tetragonal Zr2Sn (I4/mcm, No. 140)
functional: OFR2
theoretical energy gap: 0.00 eV